Computed values

chalcopyrite MgSiP2 | derived from diffusion Monte Carlo on cohesion (with LDA's fixed nodes) and from the RPA on formation and cohesion (on r²SCAN's orbitals) | amount by which the random phase approximation underestimates the cohesive energy: 0.11 eV/atom
SrSiF6 (R-3m) | derived from diffusion Monte Carlo on cohesion (with LDA's fixed nodes) and from the RPA on formation and cohesion (on r²SCAN's orbitals) | amount by which the random phase approximation underestimates the cohesive energy: 0.28 eV/atom
AsP (R3m) | derived from diffusion Monte Carlo on cohesion (with LDA's fixed nodes) and from the RPA on formation and cohesion (on r²SCAN's orbitals) | amount by which the random phase approximation underestimates the cohesive energy: 0.02 eV/atom
Ba4N2HBr (R-3m) | derived from diffusion Monte Carlo on cohesion (with LDA's fixed nodes) and from the RPA on formation and cohesion (on r²SCAN's orbitals) | amount by which the random phase approximation underestimates the cohesive energy: 0.17 eV/atom
Ca3SbP (Pm-3m) | derived from diffusion Monte Carlo on cohesion (with LDA's fixed nodes) and from the RPA on formation and cohesion (on r²SCAN's orbitals) | amount by which the random phase approximation underestimates the cohesive energy: 0.19 eV/atom
ordered CaSe0.25S0.75 (Pm-3m) | derived from diffusion Monte Carlo on cohesion (with LDA's fixed nodes) and from the RPA on formation and cohesion (on r²SCAN's orbitals) | amount by which the random phase approximation underestimates the cohesive energy: 0.21 eV/atom
AlBeNa3Si2O8 (P21212) | derived from diffusion Monte Carlo on cohesion (with LDA's fixed nodes) and from the RPA on formation and cohesion (on r²SCAN's orbitals) | amount by which the random phase approximation underestimates the cohesive energy: 0.25 eV/atom
AlPS4 (P-42c) | derived from diffusion Monte Carlo on cohesion (with LDA's fixed nodes) and from the RPA on formation and cohesion (on r²SCAN's orbitals) | amount by which the random phase approximation underestimates the cohesive energy: 0.18 eV/atom
Al2MgO4 spinel | derived from diffusion Monte Carlo on cohesion (with LDA's fixed nodes) and from the RPA on formation and cohesion (on r²SCAN's orbitals) | amount by which the random phase approximation underestimates the cohesive energy: 0.23 eV/atom
sodalite-type Al6Ca4O13 | derived from diffusion Monte Carlo on cohesion (with LDA's fixed nodes) and from the RPA on formation and cohesion (on r²SCAN's orbitals) | amount by which the random phase approximation underestimates the cohesive energy: 0.32 eV/atom
SbI3Br2Cl6 (P-1) | derived from diffusion Monte Carlo on cohesion (with LDA's fixed nodes) and from the RPA on formation and cohesion (on r²SCAN's orbitals) | amount by which the random phase approximation underestimates the cohesive energy: 0.20 eV/atom
SrAl2As2O7 (R32) | derived from diffusion Monte Carlo on cohesion (with LDA's fixed nodes) and from the RPA on formation and cohesion (on r²SCAN's orbitals) | amount by which the random phase approximation underestimates the cohesive energy: 0.21 eV/atom